Relaxed structures from a DFT study of Se on Hf's site at the I2 stacking fault on (0001) in Hf (P63/mmc)

They can include metastable forms and reference structures, such as a clean host or a free molecule. Learned potentials proposed many of the starting structures, and made any amorphous part.

A guest at one site (Hf119Se), relaxed in r2SCAN:
120
Lattice="9.5955 -5.54 0 0 11.08 0 -1.5993 -0.9233 25.3368" pbc="T T T"
Hf 6.396 -3.693 2.476
Hf 1.594 -0.92 2.479
Hf 4.798 -0.922 2.483
Hf 7.995 -0.924 2.481
Hf -0.001 1.841 2.479
Hf 3.198 1.847 2.475
Hf 6.398 1.846 2.481
Hf 1.6 4.617 2.482
Hf 4.797 4.618 2.482
Hf 8 4.62 2.48
Hf -0.001 7.387 2.477
Hf 3.197 7.387 2.481
Hf 4.792 -2.768 5
Hf 7.998 -2.774 5.007
Hf -0.001 0 5.05
Hf 3.193 -0.001 5.008
Hf 6.396 0 5.006
Hf 1.595 2.767 5.008
Hf 4.802 2.772 4.999
Hf 7.995 2.774 5.007
Hf -0.001 5.534 5
Hf 3.197 5.54 5.006
Hf 6.399 5.539 5.007
Hf 1.597 8.315 5.007
Hf 6.376 -3.682 7.509
Hf 1.587 -0.918 7.526
Hf 4.785 -0.91 7.535
Hf 7.99 -0.94 7.535
Hf -0.001 1.834 7.526
Hf 3.219 1.859 7.508
Hf 6.414 1.852 7.535
Hf 1.604 4.6 7.536
Hf 4.81 4.629 7.534
Hf 8.006 4.623 7.525
Hf -0.001 7.364 7.508
Hf 3.181 7.391 7.535
Hf 4.804 -2.774 10.074
Hf 7.989 -2.777 10.065
Hf 3.19 0.005 10.069
Hf 6.396 0 10.073
Hf 1.599 2.761 10.069
Hf 4.788 2.765 10.074
Hf 8.004 2.772 10.067
Hf -0.002 5.549 10.075
Hf 3.197 5.54 10.073
Hf 6.402 5.546 10.066
Hf 1.59 8.308 10.066
Se 0.005 0.001 10.223
Hf 7.998 -4.616 12.635
Hf 6.429 -1.858 12.632
Hf 1.602 0.925 12.637
Hf 4.772 0.905 12.631
Hf 7.994 0.957 12.632
Hf 3.169 3.681 12.632
Hf 4.825 6.445 12.631
Hf 1.605 6.496 12.632
Hf 0.002 9.235 12.635
Hf 3.255 -1.876 12.666
Hf 6.344 3.663 12.667
Hf 0.002 3.758 12.666
Hf 6.414 -3.704 15.157
Hf 1.597 -0.923 15.153
Hf 4.804 -0.927 15.186
Hf 7.998 -0.914 15.187
Hf -0.001 1.846 15.152
Hf 3.182 1.837 15.159
Hf 6.388 1.841 15.186
Hf 1.598 4.625 15.186
Hf 4.788 4.613 15.186
Hf 7.998 4.618 15.152
Hf -0.001 7.408 15.157
Hf 3.207 7.383 15.187
Hf 7.999 -4.617 17.711
Hf 3.195 -1.843 17.721
Hf 6.396 -1.848 17.714
Hf 1.597 0.923 17.71
Hf 4.797 0.926 17.715
Hf 7.999 0.925 17.715
Hf 0.001 3.689 17.721
Hf 3.2 3.693 17.715
Hf 6.402 3.697 17.72
Hf 1.597 6.464 17.714
Hf 4.8 6.466 17.715
Hf 0.001 9.237 17.711
Hf 6.396 -3.693 20.231
Hf 1.598 -0.923 20.236
Hf 4.796 -0.924 20.235
Hf 7.995 -0.924 20.233
Hf -0.001 1.845 20.236
Hf 3.197 1.846 20.231
Hf 6.396 1.847 20.234
Hf 1.598 4.616 20.234
Hf 4.797 4.616 20.234
Hf 7.995 4.617 20.235
Hf -0.001 7.386 20.231
Hf 3.196 7.387 20.233
Hf 7.995 -4.616 22.765
Hf 3.199 -1.846 22.767
Hf 6.396 -1.847 22.766
Hf 1.6 0.924 22.764
Hf 4.798 0.923 22.765
Hf 7.996 0.923 22.764
Hf 0 3.694 22.767
Hf 3.198 3.694 22.765
Hf 6.396 3.693 22.768
Hf 1.599 6.464 22.766
Hf 4.797 6.464 22.764
Hf 0 9.233 22.765
Hf 6.395 -3.694 25.288
Hf 1.598 -0.924 25.29
Hf 4.796 -0.924 25.289
Hf 7.995 -0.924 25.286
Hf -0.002 1.847 25.29
Hf 3.199 1.847 25.285
Hf 6.396 1.845 25.289
Hf 1.598 4.616 25.289
Hf 4.795 4.617 25.289
Hf 7.995 4.617 25.288
Hf -0.002 7.386 25.288
Hf 3.197 7.387 25.286

A guest at one site (Hf119Se), relaxed in r2SCAN:
120
Lattice="9.5955 -5.54 0 0 11.08 0 -1.5993 -0.9233 25.3368" pbc="T T T"
Hf 6.402 -3.695 2.475
Hf 1.613 -0.917 2.476
Hf 4.793 -0.917 2.475
Hf 8.006 -0.928 2.474
Hf 0.017 1.848 2.476
Hf 3.203 1.844 2.52
Hf 6.39 1.848 2.476
Hf 1.607 4.601 2.475
Hf 4.8 4.603 2.476
Hf 7.996 4.612 2.474
Hf 0.005 7.384 2.475
Hf 3.203 7.389 2.474
Hf 8.021 -2.795 4.987
Hf 4.81 -2.744 4.986
Hf -0.027 -0.021 4.974
Hf 3.201 0.007 4.995
Hf 6.428 -0.02 4.975
Hf 7.977 2.744 4.987
Hf 1.611 2.761 4.995
Hf 4.791 2.761 4.996
Hf 0.033 5.53 4.986
Hf 6.37 5.529 4.987
Hf 3.201 5.569 4.975
Hf 1.594 8.337 4.987
Hf 6.401 -3.696 7.509
Hf 1.561 -0.91 7.515
Hf 4.845 -0.911 7.515
Hf 8.035 -0.945 7.519
Hf -0.003 1.799 7.516
Hf 6.408 1.799 7.514
Hf 1.638 4.643 7.515
Hf 4.767 4.642 7.514
Hf 7.967 4.595 7.519
Hf 0.004 7.384 7.509
Hf 3.203 7.423 7.519
Se 3.197 1.84 7.647
Hf 3.202 -0.006 10.049
Hf 1.6 2.769 10.05
Hf 4.802 2.767 10.048
Hf 8.024 -2.798 10.066
Hf 4.809 -2.74 10.066
Hf -0.053 -0.036 10.086
Hf 6.454 -0.036 10.085
Hf 7.973 2.743 10.065
Hf 0.036 5.527 10.066
Hf 6.366 5.526 10.065
Hf 3.201 5.6 10.085
Hf 1.593 8.34 10.066
Hf 7.988 -4.626 12.636
Hf 6.411 -1.856 12.636
Hf 3.202 -1.826 12.591
Hf 1.604 0.921 12.582
Hf 4.799 0.921 12.581
Hf 8.01 0.914 12.636
Hf 0.024 3.678 12.592
Hf 3.202 3.688 12.581
Hf 6.381 3.679 12.592
Hf 1.603 6.473 12.636
Hf 4.801 6.473 12.636
Hf -0.008 9.223 12.636
Hf 3.201 1.843 15.147
Hf 6.399 -3.697 15.186
Hf 1.602 -0.923 15.161
Hf 4.799 -0.923 15.16
Hf 8.007 -0.932 15.175
Hf 0.006 1.842 15.161
Hf 6.395 1.842 15.161
Hf 1.605 4.61 15.16
Hf 4.797 4.61 15.161
Hf 7.99 4.608 15.175
Hf 0.002 7.383 15.186
Hf 3.201 7.392 15.175
Hf 8.003 -4.62 17.706
Hf 3.202 -1.849 17.699
Hf 6.4 -1.847 17.706
Hf 1.604 0.921 17.696
Hf 4.802 0.921 17.696
Hf 7.998 0.92 17.707
Hf 0.005 3.69 17.699
Hf 3.203 3.69 17.696
Hf 6.401 3.69 17.7
Hf 1.605 6.459 17.706
Hf 4.801 6.459 17.707
Hf 0.005 9.233 17.706
Hf 6.399 -3.697 20.229
Hf 1.602 -0.926 20.225
Hf 4.799 -0.925 20.223
Hf 8 -0.928 20.228
Hf 0.004 1.843 20.225
Hf 3.202 1.843 20.223
Hf 6.398 1.842 20.225
Hf 1.603 4.611 20.223
Hf 4.799 4.612 20.225
Hf 7.998 4.613 20.227
Hf 0.003 7.383 20.229
Hf 3.201 7.385 20.228
Hf 8.001 -4.618 22.759
Hf 3.202 -1.849 22.757
Hf 6.4 -1.849 22.756
Hf 1.604 0.921 22.755
Hf 4.803 0.921 22.757
Hf 8.001 0.922 22.759
Hf 0.004 3.69 22.757
Hf 3.204 3.691 22.757
Hf 6.402 3.691 22.756
Hf 1.603 6.46 22.756
Hf 4.803 6.46 22.759
Hf 0.006 9.231 22.758
Hf 6.401 -3.697 25.281
Hf 1.602 -0.919 25.28
Hf 4.801 -0.927 25.278
Hf 0.01 1.839 25.281
Hf 3.195 1.84 25.281
Hf 6.399 1.843 25.28
Hf -1.596 4.613 25.28
Hf 1.602 4.613 25.278
Hf 4.8 4.613 25.28
Hf 7.999 4.613 25.278
Hf 0.003 7.384 25.281
Hf 3.201 7.384 25.28

A guest at one site (Hf119Se), relaxed in r2SCAN:
120
Lattice="9.5955 -5.54 0 0 11.08 0 -1.5993 -0.9233 25.3368" pbc="T T T"
Hf 6.399 -3.693 2.478
Hf 1.58 -0.886 2.477
Hf 4.82 -0.886 2.477
Hf 8.01 -0.93 2.476
Hf 0.024 1.81 2.477
Se 3.198 1.846 2.477
Hf 6.376 1.809 2.477
Hf 1.644 4.617 2.477
Hf 4.755 4.615 2.477
Hf 7.986 4.61 2.477
Hf 0.002 7.386 2.478
Hf 3.201 7.4 2.476
Hf 8.026 -2.791 4.986
Hf 4.8 -2.735 4.986
Hf -0.032 -0.019 5.012
Hf 3.198 0.016 4.993
Hf 6.428 -0.019 5.013
Hf 7.966 2.749 4.986
Hf 1.615 2.761 4.993
Hf 4.784 2.761 4.994
Hf 0.032 5.523 4.986
Hf 6.364 5.523 4.986
Hf 3.199 5.575 5.013
Hf 1.597 8.344 4.986
Hf 6.399 -3.693 7.511
Hf 1.61 -0.916 7.518
Hf 4.79 -0.916 7.519
Hf 8.006 -0.928 7.521
Hf 3.2 1.847 7.489
Hf 0.013 1.85 7.518
Hf 6.39 1.851 7.519
Hf 1.603 4.605 7.519
Hf 4.798 4.606 7.519
Hf 7.99 4.612 7.521
Hf 0.002 7.387 7.511
Hf 3.2 7.396 7.521
Hf 4.8 -2.775 10.066
Hf 7.992 -2.771 10.066
Hf 0.002 0 10.075
Hf 3.2 0.004 10.071
Hf 6.397 0 10.074
Hf 1.604 2.768 10.071
Hf 4.795 2.767 10.07
Hf 8.002 2.769 10.067
Hf -0.002 5.543 10.066
Hf 3.199 5.538 10.074
Hf 6.4 5.543 10.067
Hf 1.598 8.305 10.066
Hf 7.997 -4.617 12.638
Hf 3.199 -1.847 12.636
Hf 6.399 -1.847 12.637
Hf 1.6 0.923 12.64
Hf 4.799 0.923 12.641
Hf 7.997 0.923 12.638
Hf 0.001 3.693 12.636
Hf 3.2 3.693 12.641
Hf 6.4 3.694 12.637
Hf 1.601 6.463 12.637
Hf 4.799 6.463 12.638
Hf 0.001 9.232 12.638
Hf 6.397 -3.694 15.186
Hf 1.601 -0.926 15.185
Hf 4.797 -0.926 15.183
Hf 7.996 -0.924 15.185
Hf -0.001 1.848 15.185
Hf 3.2 1.846 15.188
Hf 6.399 1.847 15.185
Hf 1.598 4.616 15.183
Hf 4.799 4.617 15.185
Hf 7.998 4.616 15.184
Hf 0.001 7.385 15.186
Hf 3.198 7.385 15.185
Hf 7.998 -4.616 17.725
Hf 3.201 -1.847 17.725
Hf 6.4 -1.847 17.724
Hf 1.601 0.923 17.723
Hf 4.802 0.923 17.725
Hf 7.999 0.924 17.726
Hf 0.002 3.694 17.725
Hf 3.202 3.695 17.725
Hf 6.399 3.694 17.724
Hf 1.602 6.464 17.724
Hf 4.801 6.464 17.726
Hf 0.003 9.233 17.725
Hf 6.397 -3.694 20.248
Hf 1.599 -0.919 20.243
Hf 4.798 -0.924 20.242
Hf 7.997 -0.923 20.247
Hf 0.005 1.843 20.243
Hf 3.194 1.843 20.243
Hf 6.399 1.845 20.247
Hf 1.6 4.616 20.242
Hf 4.798 4.617 20.247
Hf 7.997 4.616 20.242
Hf 0 7.385 20.248
Hf 3.2 7.385 20.247
Hf 8.01 -4.613 22.777
Hf 6.408 -1.851 22.779
Hf 3.192 -1.838 22.777
Hf 1.601 0.923 22.807
Hf 4.79 0.927 22.777
Hf 7.999 0.924 22.787
Hf 0.005 3.682 22.777
Hf 3.199 3.683 22.777
Hf 6.39 3.689 22.779
Hf 1.602 6.474 22.779
Hf 4.801 6.464 22.787
Hf 0.011 9.242 22.777
Hf 3.204 -3.655 25.296
Hf 6.429 -3.717 25.296
Hf 1.6 -0.907 25.289
Hf 4.827 -0.941 25.271
Hf 0.016 1.837 25.29
Hf 3.184 1.837 25.289
Hf 6.367 1.823 25.297
Hf -1.563 4.601 25.296
Hf 1.6 4.65 25.271
Hf 4.763 4.601 25.297
Hf 7.967 4.599 25.27
Hf -0.003 7.424 25.296

A guest at one site (Hf119Se), relaxed in r2SCAN:
120
Lattice="9.5955 -5.54 0 0 11.08 0 -1.5993 -0.9233 25.3368" pbc="T T T"
Hf 6.369 -3.672 2.49
Hf 7.994 -0.956 2.465
Hf 1.586 -0.912 2.472
Hf 4.769 -0.899 2.465
Hf 0.001 1.835 2.472
Hf 3.23 1.868 2.491
Hf 6.432 1.866 2.465
Hf 1.603 4.585 2.465
Hf 4.83 4.642 2.465
Hf 8.011 4.629 2.474
Hf 0.002 7.356 2.491
Hf 3.167 7.406 2.465
Hf 4.788 -2.762 4.983
Hf 8.003 -2.774 4.981
Hf 0.001 0.004 4.951
Hf 3.189 0 4.981
Hf 6.396 0.003 4.974
Hf 1.592 2.766 4.982
Hf 4.807 2.779 4.983
Hf 7.998 2.782 4.982
Hf -0.001 5.532 4.983
Hf 3.198 5.543 4.974
Hf 6.405 5.54 4.982
Hf 1.597 8.323 4.982
Hf 6.399 -3.689 7.527
Hf 1.597 -0.917 7.523
Hf 4.801 -0.918 7.522
Hf 7.996 -0.918 7.522
Hf 0.001 1.847 7.523
Hf 6.399 1.848 7.522
Hf 3.2 1.851 7.526
Hf 1.603 4.622 7.522
Hf 4.797 4.622 7.522
Hf 8.001 4.623 7.523
Hf 0.002 7.391 7.527
Hf 3.2 7.389 7.522
Hf 4.8 -2.768 10.071
Hf 7.997 -2.766 10.069
Hf 0 0.003 10.068
Hf 3.2 0.003 10.068
Hf 6.398 0.003 10.07
Hf 1.6 2.775 10.068
Hf 4.794 2.771 10.07
Hf 7.996 2.773 10.068
Hf 0 5.546 10.071
Hf 3.199 5.544 10.07
Hf 6.396 5.543 10.068
Hf 1.6 8.314 10.069
Hf 7.998 -4.613 12.638
Hf 3.201 -1.844 12.639
Hf 6.398 -1.842 12.639
Hf 1.6 0.927 12.637
Hf 4.799 0.927 12.64
Hf 7.998 0.928 12.638
Hf 0.001 3.699 12.64
Hf 3.2 3.697 12.639
Hf 6.399 3.698 12.64
Hf 1.601 6.467 12.639
Hf 4.801 6.467 12.638
Hf 0.001 9.237 12.639
Hf 6.397 -3.69 15.187
Hf 1.601 -0.92 15.187
Hf 4.798 -0.921 15.188
Hf 7.996 -0.92 15.187
Hf 3.198 1.85 15.187
Hf 6.396 1.849 15.187
Hf 0.001 1.851 15.187
Hf 1.599 4.62 15.188
Hf 4.796 4.619 15.188
Hf 7.997 4.62 15.183
Hf 0 7.389 15.187
Hf 3.198 7.389 15.187
Hf 7.998 -4.617 17.724
Hf 3.201 -1.841 17.728
Hf 6.398 -1.842 17.727
Hf 1.601 0.928 17.722
Hf 4.801 0.926 17.726
Hf 7.998 0.928 17.722
Hf 0.003 3.698 17.727
Hf 3.2 3.7 17.727
Hf 6.404 3.701 17.724
Hf 1.601 6.467 17.727
Hf 4.8 6.468 17.722
Hf -0.003 9.24 17.724
Hf 6.406 -3.698 20.248
Hf 1.588 -0.923 20.249
Hf 7.997 -0.93 20.248
Hf -0.008 1.842 20.249
Hf 3.207 1.855 20.248
Hf 6.4 1.861 20.248
Hf 4.808 4.617 20.248
Hf -0.002 7.402 20.248
Hf 3.191 7.395 20.248
Hf 4.798 -0.92 20.257
Hf 1.6 4.62 20.257
Hf 7.996 4.62 20.278
Hf 1.632 0.945 22.749
Hf 7.998 0.894 22.749
Hf 4.77 6.484 22.749
Hf 7.998 -4.631 22.767
Hf 6.395 -1.88 22.774
Hf 3.169 -1.821 22.775
Hf 4.835 0.944 22.775
Hf 0.006 3.66 22.775
Hf 3.232 3.72 22.775
Hf 6.415 3.707 22.767
Hf 1.567 6.483 22.774
Hf -0.014 9.247 22.767
Se 7.998 -6.46 25.287
Hf 3.187 -3.684 25.283
Hf 6.377 -3.727 25.284
Hf 1.577 -0.882 25.285
Hf 4.799 -0.92 25.284
Hf 7.996 -0.933 25.283
Hf 0.021 1.812 25.284
Hf 3.211 1.857 25.283
Hf 6.443 1.853 25.285
Hf 1.6 4.621 25.284
Hf 4.823 4.658 25.285
Hf -0.042 7.391 25.284
